amorphous InGaZnO4 with 6.9 OH per nm², reaction O-Zr(NEtMe)3* + H2O → O-Zr(NEtMe)2(OH)* + HNEtMe (co-reactant's ligand exchange; following O-H* + Zr(NEtMe)4 → O-Zr(NEtMe)3* + HNEtMe; the grafted Zr is bonded to one O and one OH of the surface), 1.16 nm² cell; r2SCAN+rVV10 (remark: one patch of a glass that a learned potential made); interatomic distance of the newly created Zr-O bond in the reaction product 2.06 Å; interatomic distance of the newly created H-O bond in the reaction product 0.96 Å
non-crystalline SiCN hydrogenated to 39 at.% H (cell formula Si36N22C28H54), reaction Si-N + H2 → Si-H + H-N of one molecule with one Si-N bond, for one typical Si–N bond of length 1.77 Å, Si bound to 1 N and 3 C, departing N bound to 3 Si, Si–N–Si angles of 113° and 119° to this bond; r2SCAN+rVV10 (remark: barely checked against measurements; the glass is a bond-switching model; probably about 0.2 eV too low, to judge by coupled cluster on molecules; the highest of 2 saddles); saddle-point energy (isolated molecule + pristine glass taken as zero) 2.63 eV; ETS − E(lowest state of the molecule beside the bond) 2.72 eV
a free-standing (112) film of 8 cation layers cut from tetragonal (P42/nmc) ZrO2, indexed on a 3.6 × 3.6 × 5.2 Å cell, 2×1 cell, bare; r2SCAN+rVV10 (remark: not checked against measurements); energy of the parent bulk crystal relative to the bulk monoclinic (P21/c) phase 60.9 meV per cation
bare ruthenium(0001) versus amorphous HfO2, OH coverage 6.7 nm⁻², initial uptake of HfCl4 after the inhibitor thiophene (100 Pa; a full layer wherever it stays), precursor pressure of 10 Pa; transition-state theory on r2SCAN+rVV10 (no better than guessing on published processes) (remark: this method missed its lab check on sticking probabilities; first steps on ideal surfaces, not a film's selectivity; one patch of a glass that a learned potential made; the limits are for a further step that takes 1 s or no time; this approach missed its lab check on selectivity; uptake on HfO2 may be too high; uptake on Ru(0001) is rough); lower bound on log10 of the ratio of uptake rates, Ru(0001) to HfO2, at 150 °C -4.1; lower bound on log10 of the ratio of uptake rates, Ru(0001) to HfO2, at 250 °C -6.5; lower bound on log10 of the ratio of uptake rates, Ru(0001) to HfO2, at 350 °C -8.2; upper limit of log10 of the uptake rate on Ru(0001) over that on HfO2 at 150 °C 0.0; upper limit of log10 of the uptake rate on Ru(0001) over that on HfO2 at 250 °C 0.0; upper limit of log10 of the uptake rate on Ru(0001) over that on HfO2 at 350 °C 0.0
the reaction CH2CCH2* + O* → CH2CCH* + OH* on Ru(10-11); rev-vdW-DF2 (remark: this method missed its lab check); Ea relative to separately adsorbed reactants 1.21 eV
AlMe3 adsorbed on α-cristobalite SiO2(101) with 2.4 OSiMe3 and 2.4 OH per nm², coverage 0.61 per nm², intact; RPBE-D3//r2SCAN+rVV10 (remark: not checked against measurements; distant slab atoms move, so it may depend on the cell's size; one of several forms of this termination); adsorption energy relative to half a TMA dimer in the gas phase -0.25 eV
CH4 on Mo(111); rev-vdW-DF2 (remark: this method missed its lab check); adsorption energy (negative values indicate binding) -0.18 eV
vacuum-separated HfO2 (110) slab containing 6 cation planes and constructed from the tetragonal structure (space group P42/nmc), symmetry-constrained bare 2×1 slab, indexed to a 3.6 × 3.6 × 5.2 Å cell; r2SCAN+rVV10 (remark: not checked against measurements; keeps its phase only while its symmetry is held); cation interlayer distance d_1,2, counted from the surface and averaged over the two sides of the slab 2.582 Å; cation interlayer distance d_2,3, counted from the surface and averaged over the two sides of the slab 2.551 Å; cation interlayer distance d_3,4, counted from the surface and averaged over the two sides of the slab 2.538 Å
cubic carbon [Fd-3m], W on a lattice site, charge state +1, 1 unpaired electron; r²SCAN (remark: rough, as its electronic state depends on the k-points); distance between W and its 4 nearest C neighbours 1.86 Å
electron-impact ion-pair formation from gas-phase RuF(CO) giving Ru(CO)⁺ and F⁻; CCSD(T)//ωB97X-D3(BJ) (remark: not checked against measurements); thermodynamic threshold energy at 0 K 8.58 eV
diamond cubic Si [Fd-3m], interstitial H next to interstitial O, net spin 0 μB at charge +1 and 1 μB at charge 0; HISS (remark: one charge is never the lowest (negative U); from an extrapolated curve; such barriers missed their lab check, and real ones can be far lower); Eb,n (classical, CC diagram, q = +1 before capture) 0.12 eV
electron-impact ion-pair formation from gas-phase CF3O giving COF2⁺ and F⁻, parent molecule: trifluoromethoxy radical; PBE0-D3(BJ)//ωB97X-D3(BJ) (remark: not checked against measurements); thermodynamic threshold energy at 0 K 10.62 eV